Task: estimate the rSCAN result for MnPdSeS3 (space group Cm) (remark: doubtful: it includes the strain energy of another functional's geometry).
Answer: E_f -0.48 eV/atom

Task: estimate the vdW-DF3-opt2 result for AlGaAs2 (space group Pmc21).
Answer: E_f -0.39 eV/atom